Simulation summary

According to LDA on r2SCAN+rVV10 geometries, a shorted capacitor of wurtzite Al0.67Sc0.33N (0001) between Pt(111) electrodes (8 cation planes thick, ordered alloy with zigzag chains of the rarer cation, fcc Pt strained to fit the film, abrupt single-domain model, polarized from bottom to top, with one added N atom in the layer of cation plane 2 from the bottom, one per 55 Å², neutral cell) (remark: not checked against measurements) has a defect formation energy of the additional N, from N2 at 0 K, without corrections of 2.11 eV.
At the PBEsol with a finer k-mesh on r2SCAN+rVV10 geometries level, a shorted capacitor of wurtzite Al0.67Sc0.33N (0001) between Ti-ended TiN(111) electrodes (8 cation planes thick, ordered alloy with zigzag chains of the rarer cation, rock-salt TiN strained to fit the film, abrupt single-domain model, polarized from bottom to top, with one added N atom in the layer of cation plane 3 from the bottom, one per 55 Å², neutral cell) (remark: not checked against measurements; the electrode is strained by up to 5.6%) shows a defect formation energy of the additional N, from N2 at 0 K, without corrections of 1.98 eV.